Calculated properties

Compound; Space group; Method; Remark; Bulk modulus [GPa]
Sc2SnSb; #166; SevenNet-0 (machine-learned potential); doubtful: it relaxed to a cell whose proportions differ from the given one's by over 8%; 61